Computed values

PBEsol gives N substituting for C (site 4 of 6) in Sn2Si5C6Ge (space group R3m, no. 160) (site fraction 1/18) (remark: doubtful: it relaxed to a cell whose proportions differ from the given one's by over 8%) a substitution energy E_sub of -0.05 eV. SG4 predicts that Li substituting for Ti in CaTi2O4 (space group Cmcm, no. 63) (site fraction 1/12) (remark: doubtful: it includes the strain energy of another functional's geometry) has a substitution energy E_sub of 0.04 eV.